B2Co3Mn (space group Fmm2, No. 42), neutral antisite Mn on the Co sublattice (next to 4 B, 7 Co and 4 Mn), supercell of 36 atoms; SOGGA; density of states within about 0.4 eV of the Fermi level: 0.874 states/eV per atom; spin polarisation near the Fermi level: -15.32 %; net spin moment of the cell: 30.1 μB; largest spin moment on one atom: 2.217 μB
rock-salt HfN (space group Fm-3m), Rh substituting for Hf, 1 in 16; TASK; density of states within about 0.4 eV of the Fermi level: 0.287 states/eV per atom; spin polarisation near the Fermi level: -4.15 %; net spin moment of the cell: 2.268 μB; largest spin moment on one atom: 1.622 μB
FeMn2Ni7Pt2 (space group Cmmm, No. 65), neutral Ni monovacancy (next to 4 Mn, 4 Ni and 4 Pt), supercell of 24 atoms; SOGGA11; density of states within about 0.4 eV of the Fermi level: 1.080 states/eV per atom; spin polarisation near the Fermi level: -3.77 %; net spin moment of the cell: 27.95 μB; largest spin moment on one atom: 3.351 μB
Mg6Y3ScCo4 (space group Cm); HSE06 hybrid DFT; density of states within about 0.4 eV of the Fermi level: 0.369 states/eV per atom
Ni4ScTi7 (space group Cm, No. 8), dopants far apart; SG4; density of states within about 0.4 eV of the Fermi level: 1.365 states/eV per atom
δ-Al3Pd2 (space group P-3m1, No. 164), Ir-for-Al substitution (6-fold site), 1 of 18 replaced; r2SCAN meta-GGA; density of states within about 0.4 eV of the Fermi level: 0.317 states/eV per atom
Ba3Ca8Sr3 (space group P-1, No. 2); DFT (PBEsol); density of states within about 0.4 eV of the Fermi level: 1.419 states/eV per atom
Mg2YAg (space group Cmcm), neutral Ag-on-Mg antisite, 32-atom cell; DFT-LDA; density of states within about 0.4 eV of the Fermi level: 0.627 states/eV per atom
Be2Hf (space group P6/mmm, No. 191), Sc-for-Hf substitution, 1 of 12 replaced; DFT (PBEsol); density of states within about 0.4 eV of the Fermi level: 0.585 states/eV per atom
hcp Ni, substitutional Sn dopant, 1 of 36 replaced; r2SCAN meta-GGA; density of states within about 0.4 eV of the Fermi level: 1.374 states/eV per atom; spin polarisation near the Fermi level: -74.78 %; largest spin moment on one atom: 0.758 μB
ScPd2AgGa2 (space group P-3m1); r2SCAN meta-GGA; density of states within about 0.4 eV of the Fermi level: 0.424 states/eV per atom
Y2CrPt3Si4 (space group P-4m2); r2SCAN meta-GGA; density of states within about 0.4 eV of the Fermi level: 0.343 states/eV per atom; spin polarisation near the Fermi level: -1.45 %; largest spin moment on one atom: 2.870 μB
CrMg6NiO8 (space group P4/mmm, No. 123), neutral O monovacancy (next to 1 Cr, 4 Mg and 1 Ni), supercell of 32 atoms; HSE06 hybrid DFT; density of states within about 0.4 eV of the Fermi level: 0.007 states/eV per atom; net spin moment of the cell: 10 μB; largest spin moment on one atom: 3.195 μB
La3Y2Sn3 (space group P63/mcm); HSE06 hybrid DFT; density of states within about 0.4 eV of the Fermi level: 0.688 states/eV per atom
Ga9Sc2Zr (space group P4/mmm, No. 123); HSE06 hybrid DFT; density of states within about 0.4 eV of the Fermi level: 0.338 states/eV per atom
In4PdSr (space group P2_1/m, No. 11); optB88-vdW; density of states within about 0.4 eV of the Fermi level: 0.412 states/eV per atom
Al3GaSc12 (space group P4/mmm, No. 123), neutral Sc monovacancy (site 5 of 5), supercell of 32 atoms; v2-sregTM; density of states within about 0.4 eV of the Fermi level: 1.280 states/eV per atom
ZrNiSi2 (space group Cmcm), Cu substituting for Ni, 1 in 8; DFT (PBEsol) (remark: doubtful: it relaxed to a cell whose proportions differ from the given one's by over 8%); density of states within about 0.4 eV of the Fermi level: 0.272 states/eV per atom
Co2PtPdSi2 (space group P4mm), neutral Pd-on-Si antisite (next to 4 Co, 4 Pd and 1 Pt), 24-atom cell; r2SCAN meta-GGA; density of states within about 0.4 eV of the Fermi level: 0.631 states/eV per atom; spin polarisation near the Fermi level: -43.90 %; net spin moment of the cell: 8.189 μB; largest spin moment on one atom: 1.382 μB
MnCo2Sn (space group Fm-3m), Ge substituting for Mn, 1 in 8; DFT (PBEsol); density of states within about 0.4 eV of the Fermi level: 0.436 states/eV per atom; spin polarisation near the Fermi level: 38.71 %; net spin moment of the cell: 37.12 μB; largest spin moment on one atom: 3.205 μB
Al7GaLa2 (space group P4mm, No. 99); r2SCAN meta-GGA; density of states within about 0.4 eV of the Fermi level: 0.443 states/eV per atom
BaCu3S3 (space group R-3, No. 148); optB88-vdW; density of states within about 0.4 eV of the Fermi level: 0.646 states/eV per atom
AsS (space group C2/m, No. 12), Br-for-S substitution, 1 of 24 replaced; r2SCAN+D3(BJ); density of states within about 0.4 eV of the Fermi level: 0.152 states/eV per atom
D022 Al3Ta, Sc-for-Ta substitution, 1 of 9 replaced; r2SCAN meta-GGA; density of states within about 0.4 eV of the Fermi level: 0.205 states/eV per atom